## isolated Ga atom on defective free-standing ML 1H-NbS2 (one V_S, upper S sublayer), at the transition state for passing through
rev-vdW-DF2 results
deformation energy of the sheet: 4.06 eV

## Rh on free-standing pristine 1L h-BN under +2% biaxial strain (tensile), at the transition state for passing through
r2SCAN+rVV10 results
deformation energy of the sheet: 10.90 eV

## one Al adatom on free-standing monolayer 1H-MoS2 with two S vacancies, one per face at the closest possible separation, under 2% biaxial tensile strain, at the transition state for passing through
r2SCAN+rVV10 results
deformation energy of the sheet: 3.63 eV

## Nb single atom + V_S(top) in free-standing 1T-ZrS2 monolayer, at the transition state for passing through
r2SCAN+rVV10 results
deformation energy of the sheet: 4.15 eV